Simulation summary

According to DFT (r2SCAN), the (301) facet of MnIr<sub>8</sub> (space group I4/mmm) (outermost layer MnIr<sub>8</sub>, subsurface MnIr<sub>8</sub>) has a surface energy of 2.44 J/m2.